Simulation summary

formula & symmetry & case & experiment & functional & remark & result \\
\hline
(100)-oriented CdMgSSe surface & Pmn2$_1$ & 10.4 Å thick & - & DFT (r2SCAN) & - & ionization energy 6.3 eV \\
AlCu$_5$ & P$\bar{6}$2m & - & - & rVV10 & - & density of states within about 0.2 eV of the Fermi level 0.283 states/eV per atom \\
(001)-oriented ordered SrSe$_{0.8}$Te$_{0.2}$ surface & I4/m & 9.4 Å thick & - & HSEsol & - & electron affinity 2.1 eV \\
Au$_3$Se$_4$Ta & P$\bar{4}$3m & substitutional cadmium impurity at the gold site, site fraction 1/12 & - & hybrid DFT (HSE06) & - & calculated widest gap near the Fermi level 0.982 eV; calculated gap between filled and empty levels 0.000 eV \\
(101)-oriented AuIn$_4$Ti$_5$ surface & P4/mmm & 11.7 Å thick & - & OFR2 & doubtful: it includes the strain energy of another functional's geometry & surface energy 1.7 J/m2 \\
Bi$_3$SbSeTe$_5$ & R3m & substitutional iodine impurity at the selenium site, site fraction 1/4 & - & r2SCAN+rVV10 & - & calculated widest gap near the Fermi level 0.469 eV; calculated gap between filled and empty levels 0.000 eV \\
Pt$_2$Se$_{10}$Sn$_2$Ta & P$\bar{3}$m1 & neutral tantalum on the tin site, 45-atom supercell & - & r2SCAN+D3(BJ) & - & density of states within about 0.4 eV of the Fermi level 0.223 states/eV per atom \\
CuF$_6$NiSr & C2 & - & - & r2SCAN+rVV10 & - & energy of formation -2.8 eV/atom \\
Fe$_3$Ni$_5$Pt$_2$ & P4/mmm & - & - & DFT-PBEsol & - & volume 12 Å³/atom \\
Cs2Cu6S2TeSe & Cm & - & - & hybrid DFT (HSE06) & doubtful: it relaxed to a cell whose proportions differ from the given one's by over 8% & calculated band gap 2.8 eV \\
(110)-oriented Co$_5$MnTi$_4$ surface & P4/mmm & 8.3 Å thick & - & DFT (r2SCAN) & doubtful & work function 4.4 eV \\
Mo2C & Pnnm & (110) surface, 10.4 Å film & Mo2C (phase not stated): work function = 4.74 eV & DFT (LDA) & - & work function 4.2 eV \\